First-principles data

r2SCAN meta-GGA run on HfZr₂Cu₃Al₃ (space group No. 38) finished: cell volume per atom = 16 Å³ per atom
r2SCAN meta-GGA run on Pd3Ge (space group Pnma) finished: cell volume per atom = 15 Å³ per atom